Simulation summary

Compound	Symmetry	Case	Theory	Remark	²⁹Si principal hyperfine coupling constant (smallest in magnitude) [MHz]	²⁹Si hyperfine parameter A2 (principal values ordered by magnitude) [MHz]	Largest-magnitude principal component of A(²⁹Si) [MHz]
4H-SiC	P63mc	oxygen-magnesium pair (O_C–Mg_Si), 4H polytype, charge +1, spin 1/2, on the hexagonal site of C and the quasi-cubic site of Si, about C1 symmetry, nucleus: Si with 4 C at 1.86 to 1.90 Å, 1.86 Å from the atom with the most spin	HSE06	the isotropic part lacks core polarization	24.8	27.2	27.8